First-principles data

1. amorphous SiO₂ surface with a coverage of 4.1 OH/nm², etch step (*O)SiF3 + CHF3(g) → *OCHF2 + SiF4(g) (CHF3 breaking the last Si-O back bond; once the site has reacted with 2 HF), four-coordinate Si site, Si-F = 1.56/1.57/1.57 Å and Si-O = 1.60 Å in the initial state, 1.60 Å bond dissociates, 1.45 nm² periodic cell: HSE06-D3(BJ)//r²SCAN+rVV10 (remark: not checked against measurements; one patch of a glass that a learned potential made; one site of one small amorphous model; the surface is metastable, as it has a lower form) binding energy of the reactant to the surface (negative if bound) -0.23 eV, reaction energy from separated reactants to separated products 0.26 eV, net energy change from separated reactants to separated products at the best site located -0.04 eV, reaction energy from separated reactants to adsorbed products -0.03 eV
2. cobalt segregated at the Cu(111)∥Al-terminated wz-AlN(0001) coincidence interface, optimal segregation site, A = 0.72 nm² per solute, coincidence lattice of 13:9 surface meshes, azimuthal rotation 13.9°, AlN strained by -2.2% and -2.2%: r²SCAN (remark: an idealized interface, with no sites tried inside the AlN) smallest Co-Cu spacing around the Co solute 2.49 Å, smallest Co-Al spacing around the Co solute 2.67 Å, smallest Co-N spacing around the Co solute 2.83 Å, Hirshfeld magnetic moment of the Co solute 1.79 μB, Voronoi volume of the Co solute 12.8 Å3
3. wurtzite GaN (space group P63mc), As on N's site next to interstitial H, charge 0, spin 1/2, about Cs symmetry, nucleus: As with 4 Ga at 2.27 to 2.30 Å, part of the defect, 3.21 Å from the atom with the most spin: PBEsol on HSE06 geometries (remark: this charge is never the stable one; the isotropic part lacks core polarization; in a test radical the isotropic part was over 25% off the all-electron value) ⁷⁵As isotropic hfcc 13.7 MHz, ⁷⁵As anisotropic hyperfine constant b (A∥ = a + 2b) 0.80 MHz
4. isolated Zn atom on substrate-free 1H-MoTe₂ single layer with a through-thickness Te divacancy, one Te atom missing from each face at the same lateral site: rev-vdW-DF2 on r²SCAN+rVV10 geometries (remark: the same calculation in r2SCAN+rVV10 missed its lab check; the path didn't fully converge; may not be converged) saddle-point energy for permeation relative to the free atom 0.21 eV, E_TS for penetration vs. adatom on the pristine sheet 0.35 eV
5. HfZrO₄ (space group Pc, monoclinic), vacancy–strontium defect pair (Vac_O–Sr_Hf), polar orthorhombic phase, Hf and Zr in alternate (001) planes, charge -1, spin 1/2, on the O site with 2 Hf and 1 Zr at a mean 2.11 Å, about C1 symmetry, nucleus: O with 2 Hf at 2.03 to 2.23 Å and 1 Zr at 2.15 Å, 4.03 Å from the atom with the most spin: r²SCAN on HSE06 geometries (remark: in a test radical the isotropic part was over 25% off the all-electron value) a_iso(¹⁷O) -8.81 MHz, electron–nuclear dipolar coupling constant T for ¹⁷O (A∥ = A_iso + 2T) -2.22 MHz
6. amorphous Al₂O₃ with a surface OH density of 7.2 nm⁻², C atom (in C2H5Zn; bonded to 2 H, C and Zn) of the adsorbed product of the step O-H* + ZnEt2 → O-ZnEt* + C2H6, surface coverage 0.90 nm⁻²: r²SCAN on r²SCAN+rVV10 geometries (remark: one small patch, and a learned potential made the glass; the surface is metastable, as it has a lower form; the product may have lower forms) initial-state Bader charge of C (no core hole) -0.31 e, Bader charge of C with the core hole (hole charge included) -1.15 e, adsorbate's uptake of Bader electrons in response to core ionisation (overstates the charge transfer) 0.16
7. TaN(001)–amorphous HfO₂–TaN(001) junction with O added at an areal density of 4.8 nm⁻², Ta atom (bonded to 5 N at 2.21 to 2.26 Å and 1 Ta at 2.87 Å; 3.0 Å from the defect's centre; 2.1 Å into the electrode from the electrode's outer plane) at O on N's site (0.9 Å outside the electrode's outer plane) in a stack: LAK ΔSCF on r²SCAN geometries (remark: atoms' shifts narrowly missed their lab check; one small model of the interface; the stack has a lower, rebuilt form) Ta 4f core-level shift relative to the free TaF₅ molecule (solid BE from E_F, molecular BE from E_vac) -12.05 eV, ΔBE of Ta 4f (reference: mean line inside the electrode, defect absent) -0.27 eV
8. beta-SiC, tin incorporated on the carbon sublattice, q = +3, spin state 2S = 3: GGA-PBEsol (remark: its small supercell probably lowers the symmetry; from a small supercell, whose images affect the defect strongly) Sn self-force constant along the softest principal axis 16.6 eV/Å², Sn self-force constant in the principal direction of intermediate stiffness 16.6 eV/Å², largest eigenvalue of the on-site force-constant matrix of Sn 16.8 eV/Å²